Compound	Symmetry	Functional	Result
Ac1 B4 Cr3 O12	R32	r2SCAN+U	electron effective mass for density of states calculations 4.8 mₑ; Nc at 300 K 2.6e+20 cm⁻³; energy separation to the next conduction band of the same spin 0.11 eV; spin splitting between the conduction band edges 0.20 eV; hole effective mass 7.3 mₑ; hole density-of-states effective mass 6.2 mₑ
HgNp2Br6	P-31m	r2SCAN+rVV10	electron effective mass for density of states calculations 40 mₑ; Nc at 300 K 6.5e+21 cm⁻³; energy separation to the next conduction band of the same spin 0.00 eV; hole effective mass 13 mₑ; hole density-of-states effective mass 11 mₑ; effective density of states for holes at T = 300 K 9.4e+20 cm⁻³
beta-LiVO(PO₄)	-	r2SCAN+U	electron effective mass for density of states calculations 3.4 mₑ; Nc at 300 K 1.6e+20 cm⁻³; energy separation to the next conduction band of the same spin 0.13 eV; hole effective mass 27 mₑ; hole density-of-states effective mass 23 mₑ; effective density of states for holes at T = 300 K 2.9e+21 cm⁻³
ZnHfCl6	P-31c	r2SCAN+rVV10	electron effective mass for density of states calculations 2.8 mₑ; Nc at 300 K 1.2e+20 cm⁻³; energy difference between the first and second conduction bands 0.00 eV; hole effective mass 5.4 mₑ; hole density-of-states effective mass 14 mₑ; effective density of states for holes at T = 300 K 1.3e+21 cm⁻³
Ce2 O6 Th1	Immm	DFT-r2SCAN	electron effective mass for density of states calculations 16 mₑ; Nc at 300 K 1.6e+21 cm⁻³; energy difference between the first and second conduction bands 0.00 eV; hole effective mass 1.6 mₑ; hole density-of-states effective mass 4.8 mₑ; effective density of states for holes at T = 300 K 2.6e+20 cm⁻³
Ag3 Cs1 Pr2 Te5	Cmcm	r2SCAN+rVV10	electron effective mass for density of states calculations 0.61 mₑ; Nc at 300 K 1.2e+19 cm⁻³; energy difference between the first and second conduction bands 0.00 eV; hole effective mass 0.40 mₑ; hole density-of-states effective mass 0.49 mₑ; effective density of states for holes at T = 300 K 8.6e+18 cm⁻³
Eu1 H2 I2 Yb1	P4mm	r2SCAN+rVV10	electron effective mass for density of states calculations 0.24 mₑ; Nc at 300 K 2.9e+18 cm⁻³; energy separation to the next conduction band of the same spin 0.98 eV; spin splitting between the conduction band edges 0.13 eV; energy separation to the next valence band of the same spin 0.00 eV; ΔE to VB top of opposite spin 0.03 eV
Al1 Cs3 O7 Ti2	C2/c	DFT-r2SCAN	electron effective mass for density of states calculations 9.9 mₑ; Nc at 300 K 7.8e+20 cm⁻³; energy difference between the first and second conduction bands 0.00 eV; hole effective mass 11 mₑ; hole density-of-states effective mass 14 mₑ; effective density of states for holes at T = 300 K 1.4e+21 cm⁻³
Ba1 Dy1 Fe4 O7	P2₁	r2SCAN+U	electron effective mass for density of states calculations 13 mₑ; Nc at 300 K 1.1e+21 cm⁻³; energy separation to the next conduction band of the same spin 0.00 eV; spin splitting between the conduction band edges 0.17 eV; hole effective mass 32 mₑ; hole density-of-states effective mass 14 mₑ
Ce1 K1 S4 Si1	P2₁/m	r2SCAN+rVV10	electron effective mass for density of states calculations 9.4 mₑ; Nc at 300 K 7.2e+20 cm⁻³; energy separation to the next conduction band of the same spin 0.00 eV; spin splitting between the conduction band edges 0.77 eV; hole effective mass 17 mₑ; hole density-of-states effective mass 10 mₑ
O12 Y4 Zr3	P1̄	DFT-r2SCAN	electron effective mass for density of states calculations 8.6 mₑ; Nc at 300 K 6.3e+20 cm⁻³; energy difference between the first and second conduction bands 0.06 eV; hole effective mass 10 mₑ; hole density-of-states effective mass 12 mₑ; effective density of states for holes at T = 300 K 1.1e+21 cm⁻³
Ca1 Cs2 S4 Sn2	C2/m	r2SCAN+rVV10	electron effective mass for density of states calculations 0.61 mₑ; Nc at 300 K 1.2e+19 cm⁻³; energy difference between the first and second conduction bands 0.33 eV; hole effective mass 0.96 mₑ; hole density-of-states effective mass 1.4 mₑ; effective density of states for holes at T = 300 K 4.4e+19 cm⁻³
La2MgZrO6	R-3	DFT-r2SCAN	electron effective mass for density of states calculations 6.5 mₑ; Nc at 300 K 4.2e+20 cm⁻³; energy difference between the first and second conduction bands 0.12 eV; hole effective mass 1.9 mₑ; hole density-of-states effective mass 2.1 mₑ; effective density of states for holes at T = 300 K 7.8e+19 cm⁻³
Cs1 Lu1 S2	R3̄m	r2SCAN+rVV10	electron effective mass for density of states calculations 1.1 mₑ; Nc at 300 K 2.9e+19 cm⁻³; energy difference between the first and second conduction bands 1.97 eV; hole effective mass 0.86 mₑ; hole density-of-states effective mass 1.8 mₑ; effective density of states for holes at T = 300 K 6e+19 cm⁻³
NaCu₂(SO₄)₂(OH)·H₂O	Cm	DFT-r2SCAN	electron effective mass for density of states calculations 19 mₑ; Nc at 300 K 2e+21 cm⁻³; energy separation to the next conduction band of the same spin 3.47 eV; hole effective mass 9.6 mₑ; hole density-of-states effective mass 9.1 mₑ; effective density of states for holes at T = 300 K 6.9e+20 cm⁻³
Br6 Na2 Nb1	R3̄	r2SCAN+rVV10	electron effective mass for density of states calculations 3.7 mₑ; Nc at 300 K 1.8e+20 cm⁻³; energy separation to the next conduction band of the same spin 0.00 eV; spin splitting between the conduction band edges 0.50 eV; hole effective mass 4.1 mₑ; hole density-of-states effective mass 6.0 mₑ